Calculated properties

| compound | system | method | remark | result |
|---|---|---|---|---|
| In-Zn-O in the amorphous phase (In:Zn at. ratio 1:3) | Zn atom (bonded to 4 O; 2.41 Å from the defect) at an O vacancy holding one H (charge -1; as H on metal; the missing O was bonded to 4 Zn; nearest metals Zn at 1.3 Å, Zn at 1.7 Å, Zn at 1.7 Å, Zn at 2.8 Å and In at 3.3 Å) | r2SCAN | such values missed their lab check; a learned potential made the glass; it may ionize in a larger cell; metals trap two of the electrons, and in HSE06 such forms are almost never as stable as charge +1; includes a lasting rearrangement of the glass | quadrupole coupling C_Q of ⁶⁷Zn 31.0 MHz; field-gradient asymmetry η 0.27 |
| amorphous In-Ga-Zn oxide (In:Ga:Zn = 5:1:3) | Zn atom (bonded to 6 O at 1.98 to 2.43 Å), defect-free, quenched sample 1 | r2SCAN | such values missed their lab check; a learned potential made the glass | quadrupole coupling C_Q of ⁶⁷Zn -6.9 MHz; field-gradient asymmetry η 0.86 |
| a-In–Ga–Zn–O with cation ratio In:Ga:Zn = 5:1:6 | Zn atom (bonded to 5 O at 1.96 to 2.27 Å), no defects, quench #1 | r2SCAN | such values missed their lab check; a learned potential made the glass; the sign means little, as η is near 1 | quadrupole coupling C_Q of ⁶⁷Zn -23.8 MHz; field-gradient asymmetry η 0.97 |
| amorphous InGaZnO4 of low density (5.24 g/cm³) | Zn atom (bonded to 3 O and 1 H; to 4 O without the defect; 1.80 Å from the defect) at interstitial H (charge -1; as H on metal; nearest metals Zn at 1.6 Å, Zn at 1.8 Å, Zn at 3.3 Å, Ga at 3.4 Å and Ga at 3.7 Å) | LAK on r²SCAN geometries | such values missed their lab check; a learned potential made the glass; usually not the lowest form at this charge | quadrupole coupling C_Q of ⁶⁷Zn -23.6 MHz |
| a-In–Ga–Zn–O with cation ratio In:Ga:Zn = 1:3:6 | Zn atom (bonded to 4 O; 3.45 Å from the defect) at an O vacancy (charge +2; the missing O was bonded to 1 In, 1 Ga and 1 Zn; nearest metals Ga at 2.3 Å, Zn at 2.4 Å, In at 2.5 Å, Ga at 2.7 Å and Zn at 3.2 Å) | HSE06 on r²SCAN geometries | such values missed their lab check; a learned potential made the glass | quadrupole coupling C_Q of ⁶⁷Zn 21.5 MHz |
| a-In–Ga–Zn–O with cation ratio In:Ga:Zn = 2:1:2 | Zn atom (bonded to 4 O; 3.98 Å from the defect) at an O vacancy holding one H (charge +1; as H on metal; the missing O was bonded to 1 In, 1 Ga and 1 Zn; nearest metals Ga at 1.6 Å, Zn at 2.0 Å, In at 2.4 Å, Zn at 3.5 Å and Zn at 3.7 Å) | HSE06 on r²SCAN geometries | such values missed their lab check; a learned potential made the glass | quadrupole coupling C_Q of ⁶⁷Zn -23.2 MHz |
| a-In–Ga–Zn–O with cation ratio In:Ga:Zn = 4:2:3 | Zn atom (bonded to 4 O at 1.95 to 2.06 Å), no defects, quench #5 | r2SCAN | such values missed their lab check; a learned potential made the glass | quadrupole coupling C_Q of ⁶⁷Zn -11.4 MHz; field-gradient asymmetry η 0.58 |
| amorphous In-Zn oxide (In:Zn = 1:1) | Zn atom (bonded to 4 O at 1.89 to 2.04 Å) (the lower in coupling of 2 such), defect-free, quenched sample 1 | r²SCAN with semicore states | such values missed their lab check; a learned potential made the glass | quadrupole coupling C_Q of ⁶⁷Zn -23.9 MHz |
| amorphous In-Zn oxide (In:Zn = 1:5) | Zn atom (bonded to 5 O; 3.56 Å from the defect) at an O vacancy holding one H (charge -1; as H on metal; the missing O was bonded to 4 Zn; nearest metals Zn at 1.8 Å, Zn at 1.9 Å, Zn at 2.4 Å, Zn at 2.6 Å and Zn at 3.2 Å) | LAK on r²SCAN geometries | such values missed their lab check; a learned potential made the glass; it may ionize in a larger cell; metals trap two of the electrons, and in HSE06 such forms are almost never as stable as charge +1 | quadrupole coupling C_Q of ⁶⁷Zn 20.0 MHz |
| amorphous In-Ga-Zn oxide (In:Ga:Zn = 2:1:1) | Zn atom (bonded to 4 O; 3.98 Å from the defect) at an O vacancy (charge +2; the missing O was bonded to 1 In, 1 Ga and 2 Zn; nearest metals Zn at 1.9 Å, In at 2.4 Å, Zn at 2.8 Å, Ga at 2.8 Å and Ga at 3.6 Å) | HSE06 on r²SCAN geometries | such values missed their lab check; a learned potential made the glass; includes a lasting rearrangement of the glass | quadrupole coupling C_Q of ⁶⁷Zn 13.4 MHz |
| a-In–Ga–Zn–O with cation ratio In:Ga:Zn = 3:1:2 | Zn atom (bonded to 4 O; 2.93 Å from the defect) at an O vacancy (charge 0; the missing O was bonded to 2 In, 1 Ga and 1 Zn; nearest metals In at 1.5 Å, In at 1.7 Å, Ga at 2.3 Å, Zn at 2.9 Å and Ga at 3.4 Å) | r2SCAN | such values missed their lab check; a learned potential made the glass; includes a lasting rearrangement of the glass | quadrupole coupling C_Q of ⁶⁷Zn -28.0 MHz; field-gradient asymmetry η 0.72 |
| Ga-Zn-O in the amorphous phase (Ga:Zn at. ratio 2:1) | Zn atom (bonded to 4 O; 2.67 Å from the defect) at interstitial H (charge -1; as H on metal; nearest metals Ga at 1.6 Å, Ga at 1.9 Å, Ga at 2.6 Å, Zn at 2.7 Å and Zn at 3.2 Å) | LAK on r²SCAN geometries | such values missed their lab check; a learned potential made the glass; usually not the lowest form at this charge | quadrupole coupling C_Q of ⁶⁷Zn 15.9 MHz |
| a-In–Ga–Zn–O with cation ratio In:Ga:Zn = 1:1:2 | Zn atom (bonded to 4 O; 2.56 Å from the defect) at interstitial H (charge +1; as a hydroxyl; nearest metals Zn at 2.6 Å, In at 2.6 Å, In at 2.8 Å, Zn at 2.8 Å and Ga at 3.0 Å) | r2SCAN | such values missed their lab check; a learned potential made the glass; the sign means little, as η is near 1 | quadrupole coupling C_Q of ⁶⁷Zn 25.1 MHz; field-gradient asymmetry η 0.98 |
| a-In–Ga–Zn–O with cation ratio In:Ga:Zn = 1:2:1 | Zn atom (neighbours O at 1.92, 2.04 and 2.05 Å; H at 1.61 Å; nearest metal Ga at 3.00 Å; 1.61 Å from the defect) at interstitial H (charge -1; as H on metal; nearest metals Zn at 1.6 Å, In at 2.2 Å, Ga at 2.2 Å, Ga at 3.3 Å and Zn at 3.6 Å) | r2SCAN | such values missed their lab check; a learned potential made the glass; usually not the lowest form at this charge; includes a lasting rearrangement of the glass | quadrupole coupling C_Q of ⁶⁷Zn -26.7 MHz; field-gradient asymmetry η 0.39 |
| a-In–Ga–Zn–O with cation ratio In:Ga:Zn = 2:1:3 | Zn atom (bonded to 4 O; 3.43 Å from the defect) at an O vacancy (charge 0; the missing O was bonded to 2 In, 1 Ga and 1 Zn; nearest metals Ga at 1.7 Å, In at 2.1 Å, In at 2.4 Å, Zn at 2.7 Å and Zn at 2.9 Å) | HSE06 on r²SCAN geometries | such values missed their lab check; a learned potential made the glass; it may ionize in a larger cell | quadrupole coupling C_Q of ⁶⁷Zn 21.5 MHz |
| amorphous In-Ga-Zn oxide (In:Ga:Zn = 1:1:4) | Zn atom (bonded to 4 O; to 5 O without the defect; 2.59 Å from the defect) at interstitial H (charge -1; as a hydroxyl; nearest metals Zn at 2.4 Å, Zn at 2.6 Å, Zn at 2.6 Å, Ga at 2.7 Å and In at 2.7 Å) | r2SCAN | such values missed their lab check; a learned potential made the glass; the structure isn't a minimum in HSE06; it may ionize in a larger cell; metals trap two of the electrons, and in HSE06 such forms are almost never as stable as charge +1 | quadrupole coupling C_Q of ⁶⁷Zn 28.2 MHz; field-gradient asymmetry η 0.35 |
| In-Zn-O in the amorphous phase (In:Zn at. ratio 1:2) | Zn atom (bonded to 5 O; 3.81 Å from the defect) at an O vacancy (charge +2; the missing O was bonded to 3 In and 2 Zn; nearest metals Zn at 2.2 Å, In at 2.4 Å, In at 2.4 Å, Zn at 2.4 Å and In at 2.6 Å) | HSE06 on r²SCAN geometries | such values missed their lab check; a learned potential made the glass; the sign means little, as η is near 1 | quadrupole coupling C_Q of ⁶⁷Zn -30.9 MHz |
| Ga-Zn-O in the amorphous phase (Ga:Zn at. ratio 1:5) | Zn atom (bonded to 4 O; 3.97 Å from the defect) at an O vacancy (charge 0; the missing O was bonded to 4 Zn; nearest metals Zn at 1.5 Å, Zn at 1.6 Å, Zn at 2.3 Å, Zn at 2.4 Å and Zn at 3.6 Å) | r2SCAN | such values missed their lab check; a learned potential made the glass | quadrupole coupling C_Q of ⁶⁷Zn 19.4 MHz; field-gradient asymmetry η 0.59 |
| amorphous In-Ga-Zn oxide (In:Ga:Zn = 2:2:1) | Zn atom (bonded to 5 O at 1.96 to 2.11 Å), defect-free, quenched sample 3 | r²SCAN with semicore states | such values missed their lab check; a learned potential made the glass | quadrupole coupling C_Q of ⁶⁷Zn 30.3 MHz |
| a-In–Ga–Zn–O with cation ratio In:Ga:Zn = 1:3:2 | Zn atom (bonded to 4 O; 3.56 Å from the defect) at an O vacancy holding two H (charge 0; as two H on metals; the missing O was bonded to 2 Ga and 1 Zn; nearest metals Ga at 1.9 Å, Ga at 2.0 Å, Zn at 2.2 Å, Ga at 3.1 Å and Ga at 3.2 Å) | HSE06 on r²SCAN geometries | such values missed their lab check; a learned potential made the glass | quadrupole coupling C_Q of ⁶⁷Zn -34.1 MHz |
| Ga-Zn-O in the amorphous phase (Ga:Zn at. ratio 1:1) | Zn atom (bonded to 4 O; 3.80 Å from the defect) at an O vacancy (charge +2; the missing O was bonded to 2 Ga and 2 Zn; nearest metals Ga at 1.8 Å, Ga at 2.4 Å, Zn at 2.5 Å, Zn at 2.8 Å and Zn at 2.8 Å) | HSE06 on r²SCAN geometries | such values missed their lab check; a learned potential made the glass; includes a lasting rearrangement of the glass | quadrupole coupling C_Q of ⁶⁷Zn -23.3 MHz |